| crystal | system | theory | remark | result |
|---|---|---|---|---|
| a shorted capacitor of polar (Pca21) Hf0.5Zr0.5O2 (001) between Ti-ended TiN(111) electrodes | 8 cation planes thick, ordered alloy, rock-salt TiN strained to fit the film, abrupt single-domain model, polarization counted from cubic fluorite, polarized from bottom to top, with one added H atom between cation planes 4 and 5 from the bottom, one per 79 Å², neutral cell | r²SCAN+rVV10 | not checked against measurements; the film became distorted at an interface | formation energy of the added H (relative to H2 at 0 K, uncorrected) 2.08 eV; number of electrons that the defect gives the bottom electrode's own atoms (Bader) 0.03; number of electrons that the defect gives the top electrode's own atoms (Bader) 0.01; Bader charge of the added H 0.60 e |
| (0001)-oriented wurtzite Al0.67Sc0.33N between shorted (111)-oriented platinum electrodes | 8 cation planes thick, ordered alloy with zigzag chains of the rarer cation, fcc Pt strained to fit the film, abrupt single-domain model, polarized from bottom to top, with one added H atom in the layer of cation plane 2 from the bottom, one per 55 Å², neutral cell | LDA on r²SCAN+rVV10 geometries | not checked against measurements | formation energy of the added H (relative to H2 at 0 K, uncorrected) 0.09 eV |
| W/o-Hf0.5Zr0.5O2/W stack in short circuit ((001)-oriented Pca2_1 film, (110)-oriented metal) | 8 cation planes, ordered alloy, bcc W strained to fit, abrupt single-domain slab, polarization taken from cubic fluorite, bottom to top, H interstitial sitting between cation planes 7 and 8 from the bottom, one per 79 Å², neutral cell | PBEsol with a finer k-mesh on r²SCAN+rVV10 geometries | not checked against measurements | formation energy of the added H (relative to H2 at 0 K, uncorrected) 0.58 eV |